Computed values

With r²SCAN, we obtain for Co_Al at the Σ3 (112)[1-10] STGB in CsCl-type RhAl (solute swapped for an Al atom 1.3 Å from the plane of the boundary, one per 0.87 nm² of boundary area) (remark: not checked against measurements) an energy change on moving the solute from a substitutional site in bulk RhAl to the segregation site of -0.22 eV.